PET-MAD-S 1.6 (machine-learned potential) run on Hf₅Ga₂N₃ (space group R-3m) finished: G_VRH = 112.0 GPa, Young's modulus E in the Hill approximation = 275.0 GPa, elastic tensor component C11 = 305.2 GPa, elastic tensor component C12 = 91.08 GPa, elastic tensor component C13 = 107.1 GPa, elastic tensor component C33 = 291.6 GPa